Simulation summary

r²SCAN run on CsCl-type YP finished: density = 4.745 g/cm³, average nearest-neighbor distance = 3.009 Å, unit cell dimension a = 3.475 Å, average P-site bond length (8 nearest neighbors) = 3.009 Å [experimental value: YP (Fm-3m): density 4.388 g/cm³ (X-ray)]
r²SCAN run on MgRh2S4 (Fd-3m) finished: density = 4.609 g/cm³, average nearest-neighbor distance = 2.393 Å, unit cell dimension a = 10.11 Å, average Mg-site bond length (4 nearest neighbors) = 2.456 Å